crystal & space group & system & functional & remark & largest persistent d-electron local moment in the paramagnet [μ_B] & largest instantaneous d-shell magnetic moment [μ_B] \\
\hline
rhombohedral MnZnTi₂O₆ & R3 & neutral vacant O site (Va_O) (site 2 of 2), supercell size: 40 atoms & PBEsol+DMFT & - & 4.788 & 4.811 \\
CaIrFeGe$_2$ & I-4m2 & (100) surface, film 4.1 angstroms in thickness & PBEsol+DMFT & - & 2.348 & 2.596 \\
Ba$_2$RuAlO$_6$ & R-3m & neutral V$_{Al}$ defect (site 2 of 2), 40 atoms/cell & PBEsol+DMFT & not the ground state & 2.253 & 2.599 \\
Zr$_3$Fe$_3$NiGe$_2$ & P31m & Al$_{Ge}$ defect, sublattice concentration 1/6 & PBEsol+DMFT & - & 1.465 & 2.232 \\